First-principles data

Task: estimate the r²SCAN result for B on Si's site next to interstitial F in α-quartz SiO2 (P3221) (charge -1, C1 symmetry, atom: the defect's B, with 3 O as neighbours).
Answer: on-site IFC along the stiffest principal axis (rest of the lattice fixed) 52.2 eV/Å², on-site force constant along the intermediate principal axis (all other atoms fixed) 51.2 eV/Å² and self-force constant along the softest principal axis with the rest of the lattice frozen 12.5 eV/Å²

Task: estimate the r²SCAN result for a F dopant on a C site in 4H-silicon carbide (4H polytype, charge +3, Cs symmetry, atom: the defect's F, with 4 Si as neighbours).
Answer: on-site IFC along the stiffest principal axis (rest of the lattice fixed) 4.38 eV/Å², on-site force constant along the intermediate principal axis (all other atoms fixed) 3.44 eV/Å² and self-force constant along the softest principal axis with the rest of the lattice frozen 3.02 eV/Å²

Task: estimate the r²SCAN result for the B-Pt pair (B_Si–Pt_Si) in silicon (charge -1, Cs symmetry, atom: the defect's B, with 3 Si and 1 Pt as neighbours).
Answer: on-site IFC along the stiffest principal axis (rest of the lattice fixed) 16.5 eV/Å², on-site force constant along the intermediate principal axis (all other atoms fixed) 9.99 eV/Å² and self-force constant along the softest principal axis with the rest of the lattice frozen 8.67 eV/Å²

Q: What does r²SCAN give for an interstitial F atom in monoclinic hafnia (charge -1, C1 symmetry, atom: the defect's F, with 3 Hf and 6 O as neighbours)?
A: The on-site IFC along the stiffest principal axis (rest of the lattice fixed) is 15.8 eV/Å², the on-site force constant along the intermediate principal axis (all other atoms fixed) is 11.1 eV/Å² and the self-force constant along the softest principal axis with the rest of the lattice frozen is 4.11 eV/Å².